DFT-r2SCAN gives Ag2B2SeS3 in C2, monoclinic a highest polar LO phonon frequency of 682 cm^-1.
r²SCAN+U+rVV10 and HSE06 predicts that MnK4Br6 in R-3c, rhombohedral has a highest polar LO phonon frequency of 193 cm^-1.
DFT-r2SCAN predicts that Sr2VO3(PO4) in Cm has a highest polar LO phonon frequency of 1132 cm^-1.
DFT-r2SCAN predicts that K2PbO6H6 in R-3, rhombohedral has a highest polar LO phonon frequency of 3521 cm^-1.
DFT-r2SCAN gives Na2Sn(C2O4)2 in C2/c a highest polar LO phonon frequency of 1737 cm^-1.
r²SCAN and HSE06 predicts that Cr4AlAgSe8 in F-43m, cubic has a highest polar LO phonon frequency of 336 cm^-1.
DFT-r2SCAN gives WPtSrO6 in P312, trigonal a highest polar LO phonon frequency of 705 cm^-1.
DFT-r2SCAN predicts that LiAsF6 in R-3 has a highest polar LO phonon frequency of 753 cm^-1.
r²SCAN+U and HSE06 gives Ni4ZnO5 in Immm, orthorhombic a highest polar LO phonon frequency of 588 cm^-1.
DFT-r2SCAN gives Sn4O(PO4)2 in P21/c a highest polar LO phonon frequency of 1132 cm^-1.
DFT-r2SCAN gives CaBa3Ge2O6 in P-3m1, trigonal (remark: has imaginary modes) a highest polar LO phonon frequency of 708 cm^-1.
DFT-r2SCAN predicts that Mg5BaAs4 in P-3m1, trigonal has a highest polar LO phonon frequency of 303 cm^-1.
DFT-r2SCAN gives Zr3Ca5F22 in P21212, orthorhombic a highest polar LO phonon frequency of 604 cm^-1.
DFT-r2SCAN gives kyawthuite (BiSbO4) a highest polar LO phonon frequency of 750 cm^-1.
r²SCAN and PBEsol+U gives VTiCrSe4 in Cm, monoclinic a highest polar LO phonon frequency of 310 cm^-1.
r²SCAN and r²SCAN+rVV10 predicts that GeO2N in Pm, monoclinic has a highest polar LO phonon frequency of 2409 cm^-1.
r²SCAN and r²SCAN+rVV10 predicts that BaSrMgAs2 in Cmc21 has a highest polar LO phonon frequency of 294 cm^-1.
r²SCAN and r²SCAN+rVV10 predicts that Cd4Te2SeS in I-42m, tetragonal has a highest polar LO phonon frequency of 270 cm^-1.
DFT-r2SCAN gives Ti3PbO7 in P21/m, monoclinic a highest polar LO phonon frequency of 906 cm^-1.
DFT-r2SCAN gives Al2SrTeO6 in C2/c, monoclinic a highest polar LO phonon frequency of 893 cm^-1.
DFT-r2SCAN gives Bi2La4O9 in P1, triclinic a highest polar LO phonon frequency of 604 cm^-1.
r²SCAN and r²SCAN+rVV10 gives monoclinic SiAs a highest polar LO phonon frequency of 509 cm^-1.
DFT-r2SCAN predicts that HfW2O8 in P213 has a highest polar LO phonon frequency of 1038 cm^-1.
DFT-r2SCAN gives TiSrSi3O9 in P-6c2, hexagonal a highest polar LO phonon frequency of 1120 cm^-1.
r²SCAN+U+rVV10 and HSE06 gives CH2CoO3 in R-3 a highest polar LO phonon frequency of 3644 cm^-1.
DFT-r2SCAN predicts that BaBiGaO4 in P21/m has a highest polar LO phonon frequency of 715 cm^-1.
DFT-r2SCAN gives CuP2 in P21/c, monoclinic a highest polar LO phonon frequency of 469 cm^-1.
r²SCAN+U and HSE06 predicts that Mn2(PO4)(P2O7) in P-1 has a highest polar LO phonon frequency of 1277 cm^-1.
r²SCAN and r²SCAN+rVV10 predicts that Al2Cu2Te3S in C2, monoclinic has a highest polar LO phonon frequency of 420 cm^-1.
r²SCAN and r²SCAN+rVV10 predicts that K3NaSn3Se8 in P4/nbm has a highest polar LO phonon frequency of 268 cm^-1.
r²SCAN and r²SCAN+rVV10 predicts that GeS2O8 in C2/c, monoclinic has a highest polar LO phonon frequency of 1424 cm^-1.
r²SCAN and PBEsol predicts that CuGd2KS4 in Cmcm, orthorhombic has a highest polar LO phonon frequency of 328 cm^-1.